Computed values

According to PBEsol on HSE06 geometries, a nearest-neighbor V(C)–V(Si) pair in 3C-SiC (3C polytype, charge -1, spin 1/2, about Cs symmetry, nucleus: Si with 4 C at 1.83 to 1.91 Å, 1.83 Å from the atom with the most spin) (remark: the isotropic part lacks core polarization) has a ²⁹Si isotropic hyperfine coupling constant of 19.9 MHz and an axial component b of the ²⁹Si hyperfine tensor (A∥ = a + 2b) of 0.22 MHz.

According to DD-PBE0 on HSE06 geometries, C on Si's site next to P on Si's site in alpha-quartz SiO2 (P3221) (charge 0, spin 1/2, about C1 symmetry, nucleus: Si with 4 O at 1.61 to 1.62 Å, 2.89 Å from the atom with the most spin) (remark: this charge is never the stable one; the isotropic part lacks core polarization) has a ²⁹Si isotropic hyperfine coupling constant of -6.99 MHz and an axial component b of the ²⁹Si hyperfine tensor (A∥ = a + 2b) of -1.68 MHz.

According to DD-PBE0 on HSE06 geometries, the Cd(i) defect in Si (charge +1, spin 1/2, about Td symmetry, nucleus: Si with 4 Si at 2.35 Å, 9.73 Å from the atom with the most spin, mean of 12 alike) (remark: this charge is never the stable one; probably depends on the cell's size; the isotropic part lacks core polarization) has a ²⁹Si isotropic hyperfine coupling constant of -3.60 MHz and an axial component b of the ²⁹Si hyperfine tensor (A∥ = a + 2b) of -0.29 MHz.

At the PBEsol on HSE06 geometries level, a nearest-neighbor Al(Si)–V(N) pair in beta-Si3N4 (charge -1, spin 1/2, on the N site with 3 Si at a mean 1.73 Å, about Cs symmetry, nucleus: Si with 3 N at 1.75 to 1.76 Å, 3.02 Å from the atom with the most spin) (remark: the isotropic part lacks core polarization) shows a ²⁹Si isotropic hyperfine coupling constant of -535 MHz and an axial component b of the ²⁹Si hyperfine tensor (A∥ = a + 2b) of -27.8 MHz.